Simulation summary

monoclinic TaOI₂ (C2/m) was studied in HSE06 hybrid DFT, where its calculated direct gap Eg^dir equals 1.87 eV.
tetragonal RbAlF₄ (rubidium tetrafluoroaluminate) (P4/mbm) was studied in HSE06 hybrid DFT, where its calculated direct gap Eg^dir equals 9.67 eV.
MgAl2Se4 (P3m1) was studied in HSEsol, where its calculated direct gap Eg^dir equals 1.61 eV and its calculated density equals 4.04 g/cm3.
ZnIr2Te2Se2 (I41md) was studied in HSE06 hybrid DFT, where its calculated direct gap Eg^dir equals 1.50 eV.
Within HSE06 hybrid DFT, monoclinic TlAuSe₃ (C2/c) is found to have a calculated direct gap Eg^dir of 1.66 eV.
Within r2SCAN+U, MnO (Cccm) is found to have a calculated direct gap Eg^dir of 0.17 eV.
trigonal Cu₂MgS₂ (P-3m1) was studied in HSEsol, where its calculated direct gap Eg^dir equals 2.24 eV, its calculated density equals 4.71 g/cm3 and its E_compound − E_competing phases equals 13 meV per atom.
Within r2SCAN meta-GGA, orthorhombic Li₅ScS₄ (P222₁) (no spin) is found to have a calculated direct gap Eg^dir of 3.21 eV.
Within HSE06 hybrid DFT, Ca2In2S5 (P-3m1) is found to have a calculated direct gap Eg^dir of 1.67 eV.
PdSCl (C2/m) was studied in HSE06 hybrid DFT, where its calculated direct gap Eg^dir equals 2.20 eV.
Within HSE06+D3, tetragonal Pb₃PdO₄ (P4mm) is found to have a calculated direct gap Eg^dir of 1.92 eV, a calculated density of 9.17 g/cm3 and an E_compound − E_competing phases of 79 meV per atom.
tetragonal BaPr₂PdO₅ (P4/mbm) was studied in DFT (PBE) (remark: 4f levels left out), where its calculated direct gap Eg^dir equals 2.27 eV.